Within r²SCAN+rVV10, one Xe atom in ordinary-density a-SiO2 constructed with a bond-switching algorithm (most favorable site in one cell, center to nearest glass atom 3.67 Å before insertion, shortest contact after insertion 3.69 Å for Xe–O, no thermal motion) (remark: the glass is a bond-switching model) is found to have a q_Bader(Xe) of 0.03 e, a max. glass-atom displacement of 0.04 Å and an E_strain (glass) of 0.00 eV.